Within r2SCAN meta-GGA, Pb on Ru's site at the I1 stacking fault on (0001) in Ru (P63/mmc) (remark: not checked against measurements; the reference site may not be converged) is found to have a segregation energy (on the site nearest the fault plane, negative if bound) of -0.700 eV.
Substitutional O on the As site at the (111) extrinsic stacking fault in GaAs (F4̄3m) (net charge +1 e) was studied in HSE06 on r²SCAN geometries (VASP) (remark: not checked against measurements; uncertain by about 0.005 eV from the potential step across the fault), where its segregation energy (on the site nearest the fault plane, negative if bound, from the side of the polar fault on which the guest's energy is lower) equals 0.018 eV and its segregation energy (on the lowest site near the fault, negative if bound, from the side of the polar fault on which the guest's energy is lower) equals -0.056 eV.